Calculated properties

Crystal	System	Theory	Remark	Core-level Hf 4f7/2 binding-energy shift (relative to the substrate's own line) [eV]	Final-state (screening) part of the Hf 4f7/2 shift (relative to the substrate's own line) [eV]
fluorinated m-HfO$_{2}$($\bar{1}$11) slab with 18.3 F atoms per nm² of surface	surface Hf atom (bonded to 4 O and 4 F; 2.4 Å below the adsorbate-free surface's top heavy atom; one of 3 alike) beside intact adsorbed Ta(NMe2)5, θ = 0.76 nm⁻²	r²SCAN ΔSCF on r²SCAN+rVV10 geometries	its lab check passed, but had no case like this; the surface is metastable, as it has a lower form; a bond of the surface opens; less sure, as electrons probably drifted into a level that the hole pulls down; less sure for a transition metal in a compound	0.73	0.10